AlLaBa2Se5 in Cmc21, #36, (100) surface, terminated by AlLaBa2Se5 over AlLaBa2Se5 by r²SCAN+rVV10 => height of occupied surface states above the valence-band maximum (VBM) 0.29 eV, mean tensile surface stress (τ11 + τ22)/2 0.3 N/m
AgLaBaSe3 in Cmcm, #63, (001) surface, terminated by a half-occupied layer of BaAgSe over Se by r²SCAN+rVV10 => height of occupied surface states above the valence-band maximum (VBM) 0.23 eV, mean tensile surface stress (τ11 + τ22)/2 -0.1 N/m